Simulation summary

PBEsol on r2SCAN+rVV10 geometries gives ferroelectric orthorhombic (Pca2_1) Hf₀.₅Zr₀.₅O₂(111) sandwiched between short-circuited Pt(111) electrodes (8 cation planes thick, ordered alloy, fcc Pt strained to fit the film, abrupt single-domain model, polarization counted from cubic fluorite) (remark: the same calculation in HSE06 missed its lab check; an electrode reconstructed) a conduction-band offset from the electrode Fermi level (P away from the interface) of 2.11 eV, an E_C − E_F at the interface that the polarisation points towards of 2.09 eV, a p-type Schottky barrier with polarisation pointing away from the interface of 1.91 eV and a p-type Schottky barrier with polarisation pointing towards the interface of 1.93 eV.

r²SCAN predicts that the (100) surface of BaF2 (space group Fm-3m) (fluorite-type structure, 15.5 Å slab, with a stepped cut in a cell of 4.38 × 8.76 Å) (remark: may be a surface state) has an ionization energy from the highest occupied level of 7.75 eV.

GGA-PBEsol gives the band of the antisymmetric N-H stretch of NH2 bonded to two Ir (2 modes per cell) at the reacting site after the step N2H4 → NH2* + NH2* (N2H4 dissociates at its N-N bond) on bare Ir(111) (1.0 nm² cell) (remark: the product may have lower forms) a mean bond length ⟨r⟩ of the stretching bonds of 1.027 Å.

B3LYP-D4/C-PCM gives the third intermediate in the aqueous cleavage of the Si-O bond of Si(NH2)(OH)2-OSiH3 (a cluster model of silicon oxynitride) by two HF (3 further explicit waters, etchant at 1 mol/L, its parts already together, associative path; at this point: adduct) a Si(central)–O(leaving) bond length of 1.897 Å.

transition-state theory with Eckart tunneling on r2SCAN-D4//ωB97X-D3(BJ) gives the ligand-exchange pathway from AlHF₂ + SiH₄ to AlH₂F + SiH₃F in the gas phase (remark: not checked against measurements) a log₁₀ of the second-order rate constant (cm³ molecule⁻¹ s⁻¹) in the infinite-pressure limit at 100 °C of -19.3, a log₁₀ of the second-order rate constant (cm³ molecule⁻¹ s⁻¹) in the infinite-pressure limit at 200 °C of -18.0, a log₁₀ of the second-order rate constant (cm³ molecule⁻¹ s⁻¹) in the infinite-pressure limit at 300 °C of -17.1 and a log₁₀ of the second-order rate constant (cm³ molecule⁻¹ s⁻¹) in the infinite-pressure limit at 400 °C of -16.4.

rev-vdW-DF2 gives the splitting of surface-bound TaF₅ into adsorbed TaF₄ and one fluorine adatom on the aluminum-terminated (110) face of Al₃Ta precovered with 17.2 hydrogen atoms per square nanometer (1.4 nm² cell) (remark: the surface itself rearranges; the search may have missed a lower arrangement of the layer; may include a further rebuilding of the surface) a length of the breaking Ta-F bond in the transition state of 2.74 Å, a TS imaginary mode frequency with a frozen slab (absolute value) of 28 1/cm, a Bader charge on the adsorbate in the transition state (net) of -0.42 e and a zero-point energy correction to the forward activation energy of 0.00 eV.

PBE0-D3(BJ)/SMD//B3LYP-D4 predicts that the aqueous cleavage of the Si-H bond of Si(GeH3)3-H (a cluster model of SiGe) by NH2O⁻ (3 further explicit waters, etchant at 1 mol/L, associative path) (remark: this method missed its lab check) has a ΔG‡(25 °C, largest rise from reactants or any earlier minimum) of 74.5 kJ/mol and a decadic logarithm of the Eyring–Polanyi rate per bond in s⁻¹ at 25 °C with etchant at 1 mol dm⁻³ of -0.3.

r2SCAN-D4//ωB97X-D3(BJ) gives the reactant complex of the gas-phase abstraction Rh(EtCp)(CO)2 + NH2 → Rh(cyclo[C(CHCH3)CHCHCHCH])(CO)2 + NH3 (doublet) (remark: not checked against measurements) a ΔH_298 with respect to the isolated reactants of -21.5 kJ/mol.

HSE06 + one-dimensional multiphonon theory gives Ti replacing Zn in sphalerite zinc selenide (net spin 1 μB at charge +1 and 2 μB at charge 0) (remark: other routes probably dominate; depends on where the coupling is taken; such values missed their lab check badly, and real capture can be far faster) an electron capture cross-section σ_n at 300 K via direct multiphonon emission, defect charge q = +1 before capture of 2.2e-21 cm², an electron capture cross-section σ_n at 150 K via direct multiphonon emission, defect charge q = +1 before capture of 1.6e-23 cm², an electron capture cross-section σ_n at 450 K via direct multiphonon emission, defect charge q = +1 before capture of 4.4e-20 cm², a direct multiphonon electron capture coefficient at 300 K for the defect in charge state +1 of 7e-14 cm³/s and a thermal activation energy of σ_n near 300 K, electron capture at q = +1 of 0.20 eV.

r²SCAN predicts that Ag replacing Zn neighboring In replacing Zn in zincite (zinc oxide) (charge 0, atom: Ag with 4 O at 2.25 to 2.37 Å, part of the defect) has a net Bader charge on Ag in the ground state of 0.55 e.

harmonic transition-state theory on r2SCAN+rVV10//rev-vdW-DF2 predicts that the reaction SiHCH3* → SiCH3* + H* on Sc/Si-terminated ScSi(010) (axes c < a < b) (remark: the same calculation in rev-vdW-DF2 missed its lab check on barriers) has a log10 of the forward rate constant in s⁻¹ at 200 °C of 8.2, a log10 of the forward rate constant in s⁻¹ at 300 °C of 9.0, a log10 of the forward rate constant in s⁻¹ at 400 °C of 9.6 and a common logarithm of the rate constant of the back reaction in s⁻¹ per site, at 300 °C and unit coverages of 7.2.

harmonic transition-state theory on rev-vdW-DF2 predicts that the reaction CH3CH2I* → C2H5* + I* on Rh(111) precovered with 9.9 CO per nm² (1.01 nm² cell) (remark: this method missed its lab check on clean surfaces' barriers; any barrier to entering the layer is left out) has a log10(reaction probability per collision from the gas) at 300 °C, site blocking by the layer ignored of -4.7.